DFT results

Task: estimate the DFT-r2SCAN result for gallium incorporated on the zinc sublattice in wurtzite ZnO (defect charge of +1).
Answer: smallest eigenvalue of the on-site force-constant matrix of Ga 20.7 eV/Å², intermediate principal value of the onsite force-constant tensor Φii of the gallium atom 21.9 eV/Å² and on-site force constant of Ga along the stiffest direction 21.9 eV/Å²